First-principles data

Compound, Symmetry, Case, Method, Result
2H-AgGaO2, P63/mmc, -, "AMSET without the carriers' screening of phonons (r2SCAN's bands fitted to HSE06's, with spin-orbit coupling)", mobility of holes at 600 K by AMSET 4 cm²/(V s); peak power factor with holes at 600 K by AMSET 19.5 μW/(cm K²); Seebeck coefficient with 10¹⁹ holes per cm³ at 600 K by AMSET 595 μV/K; peak figure of merit with holes at 600 K for an assumed lattice 0.81; mobility of holes at 600 K by AMSET along the second-best axis 4 cm²/(V s); rate at which polar phonons scatter holes in the pure crystal at 600 K 234.3 per ps
BaInGeH, P3m1, -, "AMSET without the carriers' screening of phonons (r2SCAN's bands fitted to HSE06's, with spin-orbit coupling)", mobility of holes at 600 K by AMSET 125 cm²/(V s); peak power factor with holes at 600 K by AMSET 13.9 μW/(cm K²); Seebeck coefficient with 10¹⁹ holes per cm³ at 600 K by AMSET 238 μV/K; peak figure of merit with holes at 600 K for an assumed lattice 0.44; mobility of holes at 600 K by AMSET along the second-best axis 177 cm²/(V s); rate at which polar phonons scatter holes in the pure crystal at 600 K 53.5 per ps
CuCdAlS3, Cm, -, "AMSET without the carriers' screening of phonons (r2SCAN's bands fitted to HSE06's, with spin-orbit coupling)", mobility of holes at 600 K by AMSET 8 cm²/(V s); peak power factor with holes at 600 K by AMSET 7.7 μW/(cm K²); Seebeck coefficient with 10¹⁹ holes per cm³ at 600 K by AMSET 460 μV/K; peak figure of merit with holes at 600 K for an assumed lattice 0.38; mobility of holes at 600 K by AMSET along the second-best axis 3 cm²/(V s); rate at which polar phonons scatter holes in the pure crystal at 600 K 203.8 per ps
TlSe-type thallium indium diselenide, -, -, "AMSET without the carriers' screening of phonons (r2SCAN's bands fitted to HSE06's, with spin-orbit coupling)", mobility of holes at 600 K by AMSET 11 cm²/(V s); peak power factor with holes at 600 K by AMSET 2.9 μW/(cm K²); Seebeck coefficient with 10¹⁹ holes per cm³ at 600 K by AMSET 312 μV/K; peak figure of merit with holes at 600 K for an assumed lattice 0.15; mobility of holes at 600 K by AMSET along the second-best axis 14 cm²/(V s); rate at which polar phonons scatter holes in the pure crystal at 600 K 342.4 per ps
RaTa8O14, Pbam, -, "AMSET without the carriers' screening of phonons (r2SCAN's bands fitted to HSE06's, with spin-orbit coupling)", mobility of holes at 600 K by AMSET 1 cm²/(V s); peak power factor with holes at 600 K by AMSET 1.4 μW/(cm K²); Seebeck coefficient with 10¹⁹ holes per cm³ at 600 K by AMSET 548 μV/K; peak figure of merit with holes at 600 K for an assumed lattice 0.08; mobility of holes at 600 K by AMSET along the second-best axis 1 cm²/(V s); rate at which polar phonons scatter holes in the pure crystal at 600 K 256.0 per ps
Sr3Ir(CN)3, P63/m, "temperature: 600, carriers: holes, doping: 19", "AMSET, without screening, in r2SCAN with spin-orbit coupling", mobility of holes at 600 K by AMSET 0.0 cm²/(V s); Seebeck coefficient with 10¹⁹ holes per cm³ at 600 K by AMSET 598 μV/K; peak power factor with holes at 600 K by AMSET 1.9 μW/(cm K²)
BeCdSi2As4, I-4, -, "AMSET without the carriers' screening of phonons (r2SCAN's bands fitted to HSE06's, with spin-orbit coupling)", mobility of holes at 600 K by AMSET 114 cm²/(V s); peak power factor with holes at 600 K by AMSET 33.9 μW/(cm K²); Seebeck coefficient with 10¹⁹ holes per cm³ at 600 K by AMSET 369 μV/K; peak figure of merit with holes at 600 K for an assumed lattice 1.01; mobility of holes at 600 K by AMSET along the second-best axis 119 cm²/(V s); rate at which polar phonons scatter holes in the pure crystal at 600 K 25.5 per ps
AgCuZnSiTe4, I-4, -, "AMSET without the carriers' screening of phonons (r2SCAN's bands fitted to HSE06's, with spin-orbit coupling)", mobility of holes at 600 K by AMSET 90 cm²/(V s); peak power factor with holes at 600 K by AMSET 23.6 μW/(cm K²); Seebeck coefficient with 10¹⁹ holes per cm³ at 600 K by AMSET 331 μV/K; peak figure of merit with holes at 600 K for an assumed lattice 0.75; mobility of holes at 600 K by AMSET along the second-best axis 92 cm²/(V s); rate at which polar phonons scatter holes in the pure crystal at 600 K 36.9 per ps
Cu2SiSe3, Cc, -, "AMSET without the carriers' screening of phonons (r2SCAN's bands fitted to HSE06's, with spin-orbit coupling)", mobility of holes at 600 K by AMSET 34 cm²/(V s); peak power factor with holes at 600 K by AMSET 23.1 μW/(cm K²); Seebeck coefficient with 10¹⁹ holes per cm³ at 600 K by AMSET 441 μV/K; peak figure of merit with holes at 600 K for an assumed lattice 0.84; mobility of holes at 600 K by AMSET along the second-best axis 17 cm²/(V s); rate at which polar phonons scatter holes in the pure crystal at 600 K 56.7 per ps